Compound & Symmetry & System & Method & Remark & Magnetic moment [μB per atom] \\
\hline
C10H24Cu2N4O8 & P-1 & at 8 GPa & LDA+U & not the ground state & 0.04 \\
PtVSe2Te2 & Cm & FM configuration & rVV10 & - & 0.16 \\
CuAg2SiO4 & I-4 & - & BEEF-vdW & - & 0.12 \\
Mo3Ni2O8 & P63mc & -1% equibiaxial strain in (0001) & r2SCAN & doubtful: this method may have relaxed the cell to another structure than the given one & 0.31 \\
NiCdRbCsF6 & F-43m & FM state & LDA & - & 0.20 \\
TaCr3Ag2S8 & R-3m & up-up-down spin configuration & PBEsol & - & 0.21 \\
NiCo4Fe4Mn & P4mm & - & PBEsol & - & 1.48 \\
SnMn3 & Fm-3m & - & r2SCAN & not the ground state & 2.76 \\